First-principles data

| formula | space group | case | theory | remark | result |
|---|---|---|---|---|---|
| Hf3 S2 Se1 Ta1 Te5 | Pm, No. 6 | -3% isotropic strain within the (010) plane | rVV10 | - | DOS within ~0.4 eV of E_F 0.411 states/eV per atom; ΔE vs. the undeformed cell 11.57 meV/atom; mean biaxial stress (tension positive) -2.362 GPa |
| InGaS3 | Cmc21 | +1% uniaxial strain along [001] | rev-vdW-DF2 | - | directionally averaged hole effective mass (harmonic mean) 0.768 m_0; ΔE vs. the undeformed cell 0.655 meV/atom; uniaxial normal stress (compression negative) 1.051 GPa |
| Ba2 Cd2 Cu2 Te5 | C2/m, No. 12 | - | PBEsol+D3(BJ) | doubtful: it relaxed to a cell whose proportions differ from the given one's by over 8% | directionally averaged hole effective mass (harmonic mean) 0.236 m_0 |
| PtCo2CuRuAl5 | Cm | +1.5% uniaxial strain along [010] | DFT-r2SCAN | - | cell parameter a 11.96 Å; b-axis lattice constant 4.068 Å; unit-cell parameter c 6.842 Å; D_calc 7.296 g cm⁻³; mean NN distance 2.443 Å; minimum first-shell coordination distance d_min of Al 2.340 Å |